Simulation summary

Formula  Symmetry  System  Functional  Surface energy [J/m2]
Sc₃TaFe₈  P4̄m2  (110) facet  r2SCAN meta-GGA  2.35
CaLa2SnO6  R-3  (01-12) surface  r2SCAN meta-GGA  1.23
Cs8(N3)7(OH)  Pmm2  (001) surface  r2SCAN meta-GGA  0.19
LaLuSe₃  P2₁/m  (121) facet  r2SCAN+rVV10  0.80